Simulation summary

1. rutile MgF2 (P42/mnm), B on F's site: DD-RSH-CAM (remark: this charge state isn't settled) distance from the B atom to its nearest neighbour, Mg (charge -4) 2.17 Å, displacement of the B atom from the lattice site (charge -4) 1.38 Å